AlN, gallium–carbon complex (Ga(Al)–C(N)), charge 0, spin 1/2, about C1 symmetry, nucleus: Al with 3 N at 1.87 to 1.89 Å and 1 C at 2.04 Å, 2.04 Å from the atom with the most spin by HSE06 (remark: the isotropic part lacks core polarization) => a_iso(²⁷Al) 55.2 MHz, ²⁷Al dipolar hyperfine coupling b (A_∥ = a_iso + 2b) 18.9 MHz